We ran RPBE ΔSCF on r2SCAN+rVV10 geometries on a surface Rh atom (bonded to 9 Rh, and to O of the adsorbate; level with the adsorbate-free surface's top heavy atom; one of 3 alike) beside the adsorbed product of the step H2O → OH* + H* (H2O dissociates at a bond to H) on bare Rh(111) (coverage 1.01 per nm²) (remark: the product may have lower forms) and found that its BE(Rh 3d5/2) relative to the Fermi edge with single-line experimental calibration is 306.92 eV and its Rh 3d5/2 binding energy shift relative to the substrate peak is -0.30 eV.